Relaxed structures from a DFT study of interstitial O near the interface of amorphous ZrO2 on amorphous Al2O3

They can include metastable forms and reference structures, such as a clean host or a free molecule. Learned potentials proposed many of the starting structures, and made any amorphous part.

A periodic cell (Al52O159Zr40, charge -2), relaxed in r2SCAN:
251
Lattice="11 0 0 0 11 0 0 0 23.5601" pbc="T T T"
Al 3.269 7.147 0.043
O 0.698 4.52 0.116
Zr 0.015 6.566 0.141
Zr 4.625 2.292 0.414
Zr 1.095 9.461 0.352
O 9.605 3.118 0.504
O 3.717 5.422 0.513
O 2.3 0.148 0.556
O 7.064 7.251 0.559
Zr 8.118 1.806 0.819
O 10.067 8.286 1.038
Zr 4.442 9.998 1.004
Zr 8.014 8.942 1.056
O 1.668 7.548 1.225
O 4.357 7.79 1.378
O 8.575 10.946 1.398
O 0.836 1.946 1.648
O 7.431 4.971 1.595
O 6.27 9.836 1.748
Zr 5.325 5.816 1.861
O 4.295 1.107 1.975
O 4.988 3.704 1.98
Zr 10.97 3.817 2.142
O 10.211 5.865 2.095
O 0.766 9.766 2.381
O 6.9 1.625 2.525
O 3.33 9.886 2.691
Zr 2.063 0.6 2.75
O 1.599 4.345 3.022
Zr 10.59 8.037 3.05
O 8.435 8.936 3.109
Zr 2.911 7.945 3.208
O 3.88 6.165 3.335
Zr 8.232 5.31 3.412
O 6.59 6.661 3.388
Zr 7.299 10.787 3.449
O 9.447 3.567 3.544
Zr 5.137 2.411 3.575
O 1.205 7.032 3.855
O 3.247 1.632 4.09
O 8.995 0.681 4.188
O 6.897 3.911 4.231
O 0.942 0.704 4.444
O 9.318 6.927 4.373
O 5.997 9.522 4.475
Zr 2.593 5.035 4.585
O 4.357 3.965 4.667
Zr 7.384 7.94 4.88
O 10.853 8.938 4.945
O 6.431 1.386 5.008
Zr 8.284 2.469 5.008
O 3.338 8.372 5.127
O 1.75 3.381 5.537
Zr 10.334 10.81 5.516
O 8.438 9.584 5.667
O 7.436 5.971 5.76
Zr 2.302 1.385 5.952
Zr 5.729 4.773 6.025
Zr 10.768 7.116 6.056
O 4.118 0.337 6.157
O 9.989 1.937 6.238
O 10.088 5.133 6.242
O 1.492 5.927 6.155
Zr 4.661 9.361 6.221
O 4.109 5.92 6.521
O 7.712 3.416 6.714
O 6.421 8.273 6.674
O 1.21 10.855 6.751
O 4.772 3.227 7.144
Zr 0.661 4.046 7.113
O 0.954 8.077 7.449
O 7.625 0.781 7.497
Zr 5.575 1.329 7.456
Zr 8.451 5.22 7.555
O 9.324 7.282 7.622
Zr 7.703 9.686 7.581
O 9.821 10.484 7.594
O 1.6 2.316 7.806
Zr 2.718 6.905 7.761
O 3.654 8.715 8.021
O 5.718 10.293 7.985
O 6.392 5.177 8.065
Zr 9.368 1.629 8.198
O 9.992 3.677 8.391
Zr 0.673 9.858 8.408
O 1.668 5.139 8.459
O 3.778 0.845 8.616
Zr 4.967 4.135 9.036
O 5.802 2.294 9.254
O 10.946 0.897 9.468
O 4.055 5.995 9.539
O 8.233 9.193 9.46
O 8.703 5.604 9.594
Zr 2.182 1.617 9.664
Zr 4.233 10.097 9.731
O 8.405 2.288 9.829
O 1.918 7.256 9.804
O 2.059 10.377 9.767
O 3.117 3.484 10.034
Zr 9.406 7.501 9.96
O 10.78 9.102 10.157
O 5.701 8.536 10.274
Zr 2.02 5.274 10.46
Zr 9.345 3.828 10.556
O 5.943 0.017 10.662
O 0.474 4.008 10.791
O 5.669 4.074 11.04
Zr 4.623 7.132 11.136
O 3.641 0.943 11.168
Zr 5.485 1.911 11.292
O 10.864 6.715 11.295
O 3.426 8.805 11.346
Zr 7.283 9.649 11.267
Zr 10.532 0.4 11.47
Zr 1.369 8.437 11.468
O 8.339 7.793 11.582
O 1.311 1.608 11.66
O 8.592 0.087 11.908
O 9.928 2.408 12.002
O 8.328 4.558 12.195
O 3.036 6.096 12.155
Al 6.586 4.73 12.345
O 6.187 6.474 12.3
Al 0.536 3.189 12.412
O 0.453 9.973 12.523
O 6.919 2.074 12.706
Al 2.839 1.501 12.776
O 4.444 2.267 13.128
Al 10.739 6.378 13.054
Al 7.544 7.34 13.209
O 7.006 9.056 13.219
O 1.168 7.446 13.337
Al 8.536 1.471 13.355
O 0.268 4.743 13.364
O 1.902 2.955 13.561
O 2.469 10.957 13.651
O 10.247 0.822 13.808
O 9.072 6.43 13.777
O 5.288 10.909 13.845
Al 2.802 6.678 13.896
O 6.685 4.464 14.096
Al 5.835 1.599 14.162
Al 8.505 4.593 14.194
O 3.701 8.255 14.203
Al 0.674 10.766 14.248
O 9.01 2.916 14.388
Al 3.853 10.095 14.441
O 4.436 5.836 14.622
O 7.458 0.683 14.693
Al 6.764 10.022 14.728
Al 1.532 4.107 14.92
O 6.808 7.16 14.939
Al 10.424 2.128 15.243
Al 5.391 4.501 15.299
O 2.016 5.823 15.287
Al 5.017 7.506 15.252
O 0.977 1.172 15.44
O 10.94 9.637 15.395
O 5.376 2.663 15.632
O 8.197 9.262 15.727
O 10.997 3.784 15.774
O 5.385 9.327 15.778
O 3.51 0.039 15.942
O 8.537 5.109 16.003
Al 8.19 7.465 16.077
Al 2.462 1.43 16.245
O 2.619 3.271 16.156
O 9.955 7.115 16.422
O 9.653 1.219 16.524
Al 9.287 10.439 16.515
Al 10.298 5.22 16.687
Al 0.078 8.466 16.685
O 4.25 7.237 16.879
O 5.871 4.89 17.032
Al 2.393 6.298 17.025
Al 4.481 10.281 17.247
O 1.66 7.956 17.328
Al 5.604 2.306 17.39
Al 7.64 4.671 17.477
O 7.311 2.864 17.604
O 0.797 5.584 17.577
O 7.326 7.229 17.652
O 5.511 0.63 17.811
Al 8.566 1.659 17.785
O 10.326 9.695 17.795
O 8.059 10.989 17.853
O 2.64 1.612 17.961
Al 2.609 3.433 17.972
Al 5.57 7.618 18.001
O 9.681 4.441 18.209
O 3.236 5.173 18.171
O 2.955 10.122 18.318
O 5.431 9.28 18.418
O 4.508 3.153 18.611
Al 4.976 4.957 18.645
Al 2.141 8.707 18.851
Al 6.777 10.359 18.864
O 1.21 3.544 19.131
Al 0.209 5.037 19.215
O 7.615 5.161 19.209
Al 2.705 0.531 19.423
O 9.177 2.097 19.354
O 5.328 6.57 19.365
Al 7.978 7.052 19.429
Al 10.678 10.403 19.382
O 0.865 0.66 19.666
O 9.687 6.979 19.697
O 7.626 8.937 19.677
Al 8.833 3.9 19.777
O 0.699 9.034 19.833
O 3.054 7.938 20.125
O 1.103 6.274 20.174
O 6.713 0.46 20.347
Al 0.99 2.305 20.374
O 2.742 1.998 20.505
O 5.356 4.446 20.484
Al 3.976 3.22 20.575
Al 0.003 7.604 20.592
O 9.478 10.823 20.582
Al 8.277 1.316 20.726
O 3.757 10.645 20.724
O 10.279 4.278 20.758
Al 2.691 6.324 20.966
O 7.848 3.095 21.059
Al 5.714 6.112 21.175
O 7.24 7.014 21.165
O 2.971 4.539 21.32
Al 7.226 8.759 21.368
Al 3.962 8.892 21.351
Al 5.265 0.313 21.456
O 5.055 2.248 21.609
Al 6.373 3.497 21.84
O 5.638 9.391 21.752
O 4.303 6.973 21.916
O 0.42 2.404 22.081
O 0.071 8.112 22.308
Al 9.504 10.645 22.324
O 8.462 1.044 22.495
Al 10.323 3.86 22.538
O 6.366 5.108 22.607
O 1.929 6.359 22.622
O 8.376 9.314 22.59
O 9.38 5.525 22.943
O 3.078 8.942 23.003
Al 2.461 4.56 23.084
O 0.033 10.975 23.089
O 5.078 0.391 23.23
O 2.733 2.789 23.424
Al 1.248 1.538 23.477
O 6.578 2.734 23.494
Al 7.724 5.725 23.541

A periodic cell (Al52O159Zr40, charge -1, net moment 1 μB), relaxed in r2SCAN:
251
Lattice="11 0 0 0 11 0 0 0 23.5601" pbc="T T T"
Al 3.313 7.125 0.006
O 0.747 4.495 0.092
Zr 0.07 6.536 0.121
Zr 1.147 9.442 0.334
Zr 4.648 2.298 0.427
O 2.358 0.135 0.543
O 9.657 3.094 0.484
O 3.756 5.397 0.483
O 7.147 7.229 0.564
Zr 8.153 1.835 0.834
Zr 4.477 9.986 0.938
O 10.126 8.253 1.061
Zr 8.089 8.896 1.074
O 1.734 7.539 1.163
O 4.41 7.771 1.332
O 8.584 10.966 1.456
O 0.88 1.908 1.639
O 7.495 4.92 1.557
O 6.303 9.793 1.688
Zr 5.359 5.783 1.845
O 4.372 1.12 1.992
O 5.03 3.712 1.983
Zr 0.018 3.78 2.146
O 10.293 5.814 2.065
O 0.856 9.732 2.364
O 7.001 1.705 2.631
O 3.419 9.898 2.649
Zr 2.097 0.569 2.743
O 1.641 4.301 3.019
Zr 3.015 7.941 3.128
Zr 10.714 7.934 3.054
O 8.436 8.947 3.148
O 3.954 6.154 3.321
Zr 7.303 10.787 3.325
Zr 8.273 5.254 3.368
O 6.644 6.615 3.364
O 9.462 3.493 3.529
Zr 5.112 2.45 3.621
O 1.367 6.946 3.707
O 3.22 1.65 4.088
O 6.932 3.966 4.293
O 9.348 6.857 4.304
O 0.926 0.705 4.445
O 8.831 0.498 4.494
O 6.145 9.632 4.546
Zr 2.535 5.135 4.587
O 4.327 4 4.673
Zr 7.361 7.911 4.863
O 10.996 8.899 4.855
O 3.411 8.403 5.048
Zr 8.232 2.458 5.074
O 6.284 1.555 5.152
O 1.728 3.457 5.544
Zr 10.438 10.72 5.517
O 7.356 6.035 5.883
Zr 2.272 1.451 5.963
O 8.777 8.951 5.957
Zr 5.641 4.82 6.053
O 1.294 6.023 6.111
O 4.069 0.371 6.166
O 10.009 2.062 6.248
Zr 10.437 7.221 6.181
Zr 4.62 9.393 6.247
O 9.917 5.185 6.296
O 3.957 5.942 6.475
O 6.353 8.331 6.667
O 7.648 3.376 6.801
O 1.206 10.891 6.784
Zr 0.531 4.091 7.049
O 4.678 3.256 7.176
O 7.613 0.752 7.407
Zr 5.556 1.368 7.395
O 0.798 8.154 7.441
Zr 7.692 9.667 7.593
O 9.799 10.545 7.577
Zr 8.324 5.182 7.673
Zr 2.541 6.933 7.697
O 1.522 2.376 7.8
O 9.269 7.168 7.888
O 3.555 8.751 7.988
O 5.673 10.34 7.997
O 6.264 5.188 8.106
Zr 9.323 1.657 8.163
O 9.912 3.719 8.442
O 1.54 5.188 8.426
Zr 0.625 9.904 8.458
O 3.694 0.871 8.611
Zr 4.856 4.115 9.074
O 5.75 2.296 9.274
O 10.903 0.913 9.464
O 3.951 6.003 9.543
O 8.182 9.21 9.46
Zr 2.112 1.662 9.643
O 8.54 5.566 9.734
Zr 4.17 10.1 9.664
O 8.364 2.243 9.839
O 1.805 7.313 9.761
O 2.013 10.401 9.821
O 2.997 3.538 10.014
Zr 9.365 7.468 10.011
O 10.705 9.139 10.195
O 5.657 8.533 10.253
Zr 1.913 5.325 10.423
O 5.874 0.01 10.634
Zr 9.281 3.802 10.574
O 0.397 4.013 10.806
O 5.567 4.044 11.114
Zr 4.573 7.131 11.109
O 3.584 1.071 11.174
Zr 7.219 9.66 11.25
Zr 5.471 1.874 11.296
O 10.837 6.705 11.316
O 3.386 8.81 11.318
Zr 10.473 0.377 11.453
Zr 1.336 8.457 11.475
O 8.278 7.831 11.613
O 1.216 1.596 11.676
O 8.522 0.099 11.92
O 9.853 2.396 12.051
O 2.946 6.143 12.131
O 8.296 4.561 12.255
O 6.137 6.481 12.299
Al 0.473 3.201 12.414
Al 6.545 4.738 12.365
O 0.375 9.964 12.537
Al 2.739 1.485 12.764
O 6.879 2.118 12.759
Al 10.693 6.399 13.086
Al 7.482 7.361 13.199
O 6.917 9.101 13.227
Al 8.518 1.487 13.335
O 4.376 2.172 13.251
O 0.162 4.741 13.393
O 1.113 7.471 13.363
O 5.091 0.113 13.547
O 1.895 3.009 13.51
O 2.409 10.925 13.625
O 10.178 0.796 13.846
O 9.02 6.497 13.817
Al 2.751 6.701 13.88
O 6.662 4.502 14.124
Al 5.872 1.63 14.229
Al 8.488 4.583 14.184
O 3.665 8.271 14.175
Al 0.634 10.761 14.242
Al 3.837 10.117 14.395
O 8.939 2.891 14.453
O 4.414 5.847 14.611
O 7.355 0.606 14.686
Al 6.962 9.884 14.825
Al 1.52 4.108 14.913
O 6.786 7.217 14.942
Al 10.399 2.116 15.249
Al 4.996 7.524 15.192
Al 5.388 4.543 15.336
O 1.996 5.826 15.273
O 0.986 1.204 15.386
O 10.961 9.66 15.452
O 5.367 9.474 15.567
O 5.4 2.696 15.657
O 10.99 3.764 15.771
O 8.309 9.177 15.762
O 3.547 0.104 15.885
O 8.538 5.183 15.994
Al 8.281 7.301 16.015
O 2.627 3.294 16.137
Al 2.463 1.459 16.218
O 10.059 7.072 16.391
O 9.686 1.188 16.543
Al 9.379 10.398 16.558
Al 10.341 5.207 16.682
Al 0.128 8.443 16.702
O 4.332 7.291 16.836
Al 2.397 6.282 17.012
O 5.904 4.907 17.055
Al 4.517 10.334 17.195
O 1.713 7.94 17.325
Al 5.638 2.337 17.41
Al 7.686 4.702 17.507
O 7.352 2.878 17.602
O 0.835 5.546 17.578
O 7.423 7.16 17.632
O 5.533 0.662 17.812
Al 8.582 1.642 17.788
O 10.375 9.645 17.843
O 8.091 10.962 17.831
O 2.663 1.619 17.933
Al 2.636 3.445 17.961
Al 5.668 7.588 17.956
O 3.281 5.194 18.144
O 9.685 4.441 18.188
O 5.54 9.279 18.241
O 3.017 10.122 18.274
O 4.522 3.169 18.611
Al 5.007 4.971 18.66
Al 2.213 8.705 18.837
Al 6.823 10.34 18.856
O 1.246 3.537 19.127
Al 0.239 5.028 19.221
O 7.655 5.15 19.251
Al 2.757 0.528 19.392
O 9.2 2.079 19.354
O 5.399 6.588 19.352
Al 8.029 7.035 19.441
Al 10.741 10.382 19.411
O 0.916 0.649 19.649
O 9.743 6.982 19.688
O 7.631 8.91 19.677
Al 8.865 3.878 19.782
O 0.786 9.029 19.849
O 3.129 7.92 20.092
O 1.154 6.269 20.15
O 6.761 0.442 20.336
Al 1.044 2.29 20.364
O 2.794 1.979 20.486
O 5.394 4.452 20.474
Al 4.021 3.209 20.559
Al 0.062 7.599 20.587
O 9.523 10.806 20.591
Al 8.317 1.302 20.74
O 10.321 4.267 20.739
O 3.822 10.627 20.678
Al 2.742 6.309 20.939
O 7.896 3.079 21.078
Al 5.772 6.107 21.172
O 7.301 7.006 21.189
O 3.008 4.521 21.29
Al 4.013 8.879 21.33
Al 5.306 0.317 21.44
Al 7.269 8.752 21.385
O 5.108 2.243 21.581
Al 6.412 3.487 21.84
O 5.679 9.386 21.764
O 4.35 6.959 21.898
O 0.459 2.381 22.061
O 0.105 8.102 22.303
Al 9.544 10.639 22.335
O 8.493 1.028 22.514
Al 10.372 3.841 22.522
O 6.405 5.096 22.602
O 1.971 6.338 22.586
O 8.419 9.308 22.61
O 9.433 5.503 22.919
O 3.121 8.934 22.965
Al 2.498 4.541 23.055
O 0.07 10.966 23.099
O 5.106 0.408 23.211
O 2.766 2.771 23.402
Al 1.287 1.518 23.465
O 6.604 2.721 23.502
Al 7.781 5.705 23.517

A periodic cell (Al52O159Zr40, charge +1, net moment 1 μB), relaxed in HSE06:
251
Lattice="11 0 0 0 11 0 0 0 23.5601" pbc="T T T"
Al 3.291 7.121 0.069
O 0.708 4.495 0.154
Zr 0.028 6.541 0.161
Zr 4.618 2.227 0.417
Zr 1.112 9.451 0.38
O 9.61 3.072 0.516
O 3.738 5.398 0.549
O 7.121 7.242 0.487
O 2.3 0.139 0.587
Zr 8.121 1.793 0.795
Zr 8.062 8.874 1.044
Zr 4.484 9.967 1.031
O 10.111 8.262 1.06
O 1.668 7.547 1.258
O 4.38 7.749 1.414
O 8.569 10.937 1.424
O 7.429 4.976 1.575
O 0.855 1.926 1.681
O 6.322 9.775 1.711
Zr 5.342 5.754 1.88
O 4.368 1.052 1.993
O 5 3.648 1.996
O 10.221 5.834 2.11
Zr 0.009 3.792 2.16
O 0.772 9.79 2.385
O 6.99 1.635 2.608
O 3.34 9.851 2.692
Zr 2.081 0.567 2.761
O 1.598 4.294 3.111
Zr 10.675 8.033 3.064
O 8.518 8.929 3.102
Zr 2.989 7.902 3.204
Zr 7.454 10.773 3.334
Zr 8.301 5.336 3.356
O 3.942 6.115 3.358
O 6.681 6.685 3.371
Zr 5.173 2.382 3.584
O 9.489 3.577 3.557
O 1.288 7.044 3.871
O 3.279 1.599 4.101
O 6.974 3.948 4.213
O 9.022 0.67 4.276
O 9.412 6.946 4.393
O 6.139 9.622 4.442
O 0.994 0.704 4.485
Zr 2.668 4.991 4.602
O 4.423 3.915 4.68
Zr 7.494 7.949 4.866
Zr 8.358 2.495 5.01
O 10.965 8.947 4.957
O 3.499 8.379 5.103
O 6.44 1.539 5.201
Zr 10.428 10.799 5.548
O 1.845 3.419 5.696
O 7.519 6.013 5.747
O 8.592 9.531 5.718
Zr 2.337 1.418 5.961
Zr 5.856 4.748 5.963
Zr 10.883 7.169 6.096
Zr 4.806 9.483 6.06
O 1.601 5.951 6.152
O 4.15 0.435 6.266
O 10.039 1.943 6.269
O 10.216 5.187 6.318
O 4.165 5.897 6.418
O 6.504 8.367 6.631
O 7.722 3.482 6.685
O 1.309 10.891 6.823
O 4.866 3.267 7.165
Zr 0.762 4.165 7.24
Zr 5.801 1.463 7.357
Zr 8.498 5.247 7.529
O 1.124 8.117 7.454
O 7.828 0.82 7.621
Zr 2.911 6.927 7.583
Zr 7.838 9.725 7.568
O 9.961 10.459 7.618
O 9.418 7.304 7.676
O 1.539 2.356 7.947
O 3.799 8.759 7.88
O 5.826 10.411 7.869
O 6.419 5.273 7.977
Zr 9.627 1.606 8.24
O 10.023 3.745 8.419
Zr 0.798 9.875 8.486
O 1.573 5.545 8.551
O 3.963 1.049 8.853
Zr 5.091 4.188 8.994
O 6.165 2.425 9.198
O 4.094 6.058 9.395
Zr 4.364 10.109 9.365
O 0.062 0.73 9.549
O 8.327 9.259 9.486
O 8.602 5.595 9.554
Zr 2.255 1.796 9.793
O 3.193 3.677 9.804
Zr 9.458 7.453 9.898
O 2.285 10.373 9.863
O 8.989 2.166 10.102
O 0.069 8.718 10.071
O 5.673 8.555 10.218
O 2.455 7.554 10.431
Zr 2.102 5.378 10.484
O 0.82 3.772 10.642
Zr 9.605 4.072 10.6
O 5.843 10.986 10.598
O 5.598 4.069 11.044
Zr 4.539 7.143 11.017
Zr 5.612 1.905 11.103
O 10.665 6.09 11.067
Zr 7.274 9.641 11.214
Zr 10.167 0.908 11.47
O 3.71 1.582 11.474
O 8.431 7.842 11.56
Zr 1.425 8.979 11.676
O 3.703 9.188 11.709
O 1.277 1.48 11.753
O 8.189 0.373 11.912
O 8.254 4.463 12.11
O 10.168 2.773 12.246
O 3.253 5.912 12.202
O 6.19 6.564 12.183
Al 6.545 4.822 12.267
O 10.864 10.125 12.312
Al 0.867 3.224 12.366
O 4.514 9.67 12.609
Al 2.7 1.285 12.943
O 6.415 2.107 12.941
Al 10.749 6.282 12.855
O 1.074 7.483 13.013
Al 7.579 7.348 13.126
O 0.665 4.817 13.213
O 7.112 9.112 13.187
O 2.063 10.476 13.361
Al 8.069 1.352 13.518
O 2.184 2.946 13.54
O 9.1 6.315 13.669
O 9.8 0.788 13.828
Al 2.782 6.542 13.842
O 4.107 0.799 13.981
O 6.636 4.667 14.025
Al 8.411 4.571 14.148
Al 0.281 10.706 14.08
O 3.44 8.157 14.243
O 8.618 2.836 14.442
Al 3.553 10.019 14.403
Al 5.582 1.566 14.46
O 6.991 0.469 14.698
O 4.399 5.897 14.667
Al 6.861 9.693 14.846
Al 1.502 4.062 14.865
O 6.772 7.342 14.909
O 0.837 1.202 15.07
Al 10.192 2.133 15.088
Al 4.882 7.573 15.214
Al 5.443 4.676 15.313
O 1.95 5.789 15.26
O 5.168 9.495 15.377
O 10.772 9.655 15.398
O 10.796 3.837 15.481
O 5.245 2.909 15.557
O 8.201 9.191 15.874
O 8.409 5.215 15.971
O 2.968 10.683 15.958
Al 8.183 7.328 16.109
Al 2.187 1.284 16.218
O 2.361 3.148 16.172
O 9.962 7.088 16.377
O 9.593 1.225 16.487
Al 10.207 5.189 16.615
Al 9.303 10.426 16.564
Al 0.041 8.464 16.682
O 4.343 7.399 16.882
Al 2.207 6.224 17.001
O 5.853 4.923 17.076
Al 4.316 10.289 17.146
O 5.212 0.773 17.238
Al 5.475 2.437 17.305
O 1.603 7.902 17.341
O 7.217 2.854 17.549
Al 7.629 4.661 17.524
O 0.673 5.488 17.546
O 7.359 7.159 17.699
Al 8.484 1.667 17.755
O 10.345 9.705 17.819
O 8.01 10.986 17.834
O 2.453 1.506 17.931
Al 2.51 3.348 17.961
Al 5.626 7.651 18.026
O 9.54 4.356 18.104
O 3.163 5.163 18.057
O 5.565 9.391 18.179
O 2.987 10.048 18.41
O 4.379 3.16 18.576
Al 4.871 4.992 18.624
Al 2.127 8.638 18.875
Al 6.927 10.202 18.93
O 1.137 3.526 19.133
Al 0.121 5.032 19.229
O 9.103 2.05 19.327
O 7.594 5.105 19.269
Al 2.657 0.484 19.449
O 5.295 6.59 19.371
Al 10.681 10.365 19.428
Al 8.005 6.926 19.475
O 9.735 6.811 19.674
O 7.662 8.808 19.724
O 0.838 0.617 19.762
Al 8.785 3.822 19.782
O 0.664 8.965 19.835
O 1.118 6.214 20.171
O 3.025 7.905 20.178
O 6.673 0.408 20.276
Al 0.975 2.296 20.394
O 5.311 4.426 20.441
O 2.728 1.988 20.458
Al 3.949 3.206 20.573
Al 0.006 7.528 20.603
O 9.426 10.776 20.569
Al 8.235 1.268 20.715
O 10.234 4.208 20.742
O 3.722 10.62 20.767
Al 2.679 6.294 21.012
O 7.803 3.025 21.059
Al 5.693 6.067 21.172
O 7.252 6.931 21.196
Al 5.245 0.269 21.442
O 2.961 4.511 21.353
Al 7.225 8.665 21.428
Al 3.94 8.868 21.386
O 5.032 2.216 21.6
O 5.642 9.349 21.699
Al 6.343 3.45 21.839
O 4.302 6.941 21.942
O 0.433 2.395 22.107
O 0.053 8.037 22.309
Al 9.508 10.62 22.316
O 8.443 1 22.49
Al 10.329 3.836 22.554
O 6.348 5.052 22.594
O 8.387 9.285 22.601
O 1.935 6.331 22.668
O 9.404 5.482 22.948
Al 2.474 4.533 23.119
O 3.102 8.92 23.052
O 0.037 10.93 23.084
O 5.067 0.339 23.221
Al 1.25 1.525 23.503
O 6.556 2.681 23.504
O 2.745 2.763 23.452
Al 7.727 5.69 23.494
